DFT results

r²SCAN+rVV10 with HSE06 band edges predicts that a nickel dopant on a molybdenum site (Ni$_{Mo}$) in 3R-MoS$_{2}$ (remark: this method missed its lab check on levels) has a zero-phonon line for electron capture in charge state 0 of 0.85 eV, a structural relaxation energy after a defect of charge 0 captures an electron of 0.03 eV and a 300 K emission peak width (FWHM) for capture of a CBM electron by the 0 charge state of 0.09 eV. r²SCAN+rVV10 with HSE06 band edges gives interstitial iron (Fe$_{i}$) in tungstenite (WS$_{2}$) (No. 194) (remark: a lower state may be missing) a zero-phonon transition energy for hole capture by the q = 0 defect of 0.89 eV, a d$_{FC}$ (hole capture, initial charge state 0) of 0.17 eV, a mean phonon energy ħω for hole capture at q = 0 of 41 meV, a S (Huang–Rhys, lower bound) for h⁺ capture at q = 0 of 4.3, a classical barrier height E$_{b}$ for nonradiative h⁺ capture at q = 0 of 0.73 eV and a PL band width W(300 K) for hole capture by the 0 state of 0.24 eV. r²SCAN+rVV10 with HSE06 band edges gives N on Sb's site in AlSb (F-43m) a zero-phonon transition energy for hole capture by the q = -1 defect of 1.33 eV. DD-RSH-CAM predicts that B on Ba's site in rhombohedral BaTiO3 (R3m) (remark: not converged with the cell's size; this method missed its lab check on levels) has a zero-phonon transition energy for hole capture by the q = 0 defect of 3.75 eV, a d$_{FC}$ (hole capture, initial charge state 0) of 1.10 eV, a mean phonon energy ħω for hole capture at q = 0 of 85 meV, a S (Huang–Rhys, lower bound) for h⁺ capture at q = 0 of 13.0, a classical barrier height E$_{b}$ for nonradiative h⁺ capture at q = 0 of 1.58 eV and an E$_{em}$ (radiative h⁺ capture, initial charge 0) of 2.64 eV. DD-RSH-CAM predicts that Sr on Al's site in alpha-Al2O3 (R-3c) (remark: a lower state may be missing; a charge may not be stable; this method missed its lab check on levels) has a zero-phonon line for electron capture in charge state 0 of 7.49 eV, a structural relaxation energy after a defect of charge 0 captures an electron of 1.95 eV, an average phonon energy for electron capture in charge state 0 of 93 meV, a S (Huang–Rhys, lower bound) for e⁻ capture at q = 0 of 21.0, a classical barrier for electron capture by multiphonon emission at a center of charge 0 of 3.93 eV and a vertical emission energy for radiative electron capture by the 0 state of 5.54 eV. r²SCAN with HSE06 band edges + a polaron self-interaction correction predicts that interstitial zinc (Zn$_{i}$) in rhombohedral Pb$_{2}$ZrTiO$_{6}$ (No. 160) (remark: a lower state may be missing; a charge may not be stable) has a zero-phonon transition energy for hole capture by the q = +1 defect of 3.33 eV, a d$_{FC}$ (hole capture, initial charge state +1) of 0.78 eV, a mean phonon energy ħω for hole capture at q = +1 of 76 meV, a classical barrier height E$_{b}$ for nonradiative h⁺ capture at q = +1 of 2.10 eV and a PL band width W(300 K) for hole capture by the +1 state of 0.60 eV. r²SCAN with HSE06 band edges predicts that interstitial Si in CuAu-ordered GaAlAs2 (P-4m2) (an ordered alloy) (remark: a lower state may be missing) has a zero-phonon transition energy for hole capture by the q = +1 defect of 1.05 eV, a d$_{FC}$ (hole capture, initial charge state +1) of 0.95 eV, a mean phonon energy ħω for hole capture at q = +1 of 12 meV, a S (Huang–Rhys, lower bound) for h⁺ capture at q = +1 of 76.0 and a classical barrier height E$_{b}$ for nonradiative h⁺ capture at q = +1 of 0.00 eV. r²SCAN with HSE06 band edges predicts that Ir on In's site in bixbyite In2O3 (Ia-3) (on the 8a site with 6 O neighbours at a mean 2.18 Å) (remark: a lower state may be missing) has a zero-phonon transition energy for hole capture by the q = +1 defect of 1.34 eV, a d$_{FC}$ (hole capture, initial charge state +1) of 0.55 eV, a mean phonon energy ħω for hole capture at q = +1 of 59 meV, a S (Huang–Rhys, lower bound) for h⁺ capture at q = +1 of 9.3, a classical barrier height E$_{b}$ for nonradiative h⁺ capture at q = +1 of 0.29 eV and a PL band width W(300 K) for hole capture by the +1 state of 0.47 eV. DD-RSH-CAM gives interstitial silicon (Si$_{i}$) in tetragonal MgF$_{2}$ (remark: a lower state may be missing; a charge may not be stable; this method missed its lab check on levels) a zero-phonon transition energy for hole capture by the q = +1 defect of 10.15 eV, a d$_{FC}$ (hole capture, initial charge state +1) of 3.51 eV, a mean phonon energy ħω for hole capture at q = +1 of 44 meV, a S (Huang–Rhys, lower bound) for h⁺ capture at q = +1 of 79.2, a classical barrier height E$_{b}$ for nonradiative h⁺ capture at q = +1 of 3.14 eV and an E$_{em}$ (radiative h⁺ capture, initial charge +1) of 6.64 eV. HSE predicts that a molybdenum dopant on a titanium site (Mo$_{Ti}$) in rutile TiO$_{2}$ (No. 136) has a zero-phonon transition energy for hole capture by the q = +1 defect of 2.18 eV, a d$_{FC}$ (hole capture, initial charge state +1) of 1.07 eV, a mean phonon energy ħω for hole capture at q = +1 of 77 meV, a S (Huang–Rhys, lower bound) for h⁺ capture at q = +1 of 13.9, a classical barrier height E$_{b}$ for nonradiative h⁺ capture at q = +1 of 0.29 eV and an E$_{em}$ (radiative h⁺ capture, initial charge +1) of 1.11 eV. HSE predicts that interstitial molybdenum (Mo$_{i}$) in GaSb-I (remark: an unsure finite-size correction; a lower state may be missing; this method missed its lab check on levels) has a zero-phonon line for electron capture in charge state +1 of 0.48 eV, a structural relaxation energy after a defect of charge +1 captures an electron of 0.10 eV, an average phonon energy for electron capture in charge state +1 of 18 meV, a S (Huang–Rhys, lower bound) for e⁻ capture at q = +1 of 5.6, a classical barrier for electron capture by multiphonon emission at a center of charge +1 of 0.35 eV and a vertical emission energy for radiative electron capture by the +1 state of 0.37 eV. r²SCAN with HSE06 band edges predicts that interstitial carbon (C$_{i}$) in alpha-Si$_{3}$N$_{4}$ (remark: a lower state may be missing) has a zero-phonon transition energy for hole capture by the q = -2 defect of 3.22 eV, a d$_{FC}$ (hole capture, initial charge state -2) of 1.36 eV and a PL band width W(300 K) for hole capture by the -2 state of 0.74 eV. r²SCAN with HSE06 band edges gives Cr on Sc's site in ScAl7N8 (Cm) (an ordered alloy) (remark: this method missed its lab check on levels) a zero-phonon transition energy for hole capture by the q = 0 defect of 3.17 eV, a d$_{FC}$ (hole capture, initial charge state 0) of 0.72 eV, a mean phonon energy ħω for hole capture at q = 0 of 85 meV, a S (Huang–Rhys, lower bound) for h⁺ capture at q = 0 of 8.5, a classical barrier height E$_{b}$ for nonradiative h⁺ capture at q = 0 of 2.11 eV and a PL band width W(300 K) for hole capture by the 0 state of 0.60 eV. r²SCAN with HSE06 band edges predicts that a molybdenum dopant on a boron site (Mo$_{B}$) in c-BAs has a zero-phonon line for electron capture in charge state +1 of 1.15 eV, a structural relaxation energy after a defect of charge +1 captures an electron of 0.10 eV, an average phonon energy for electron capture in charge state +1 of 50 meV, a S (Huang–Rhys, lower bound) for e⁻ capture at q = +1 of 2.0, a classical barrier for electron capture by multiphonon emission at a center of charge +1 of 2.84 eV and a 300 K emission peak width (FWHM) for capture of a CBM electron by the +1 charge state of 0.19 eV. HSE gives interstitial C in In3AlAs4 (P-43m) (an ordered alloy) (remark: a lower state may be missing; this method missed its lab check on levels) a zero-phonon transition energy for hole capture by the q = 0 defect of 0.78 eV and a d$_{FC}$ (hole capture, initial charge state 0) of 0.58 eV. DD-RSH-CAM gives an iron dopant on an aluminum site (Fe$_{Al}$) in monoclinic ordered Ga$_{0.125}$Al$_{0.875}$N (No. 8) (an ordered alloy, on the 2a site with 4 N neighbours at a mean 1.90 Å) (remark: this method missed its lab check on levels) a zero-phonon transition energy for hole capture by the q = -1 defect of 4.08 eV, a d$_{FC}$ (hole capture, initial charge state -1) of 0.79 eV, a mean phonon energy ħω for hole capture at q = -1 of 85 meV, a S (Huang–Rhys, lower bound) for h⁺ capture at q = -1 of 9.3, a classical barrier height E$_{b}$ for nonradiative h⁺ capture at q = -1 of 3.42 eV and an E$_{em}$ (radiative h⁺ capture, initial charge -1) of 3.29 eV.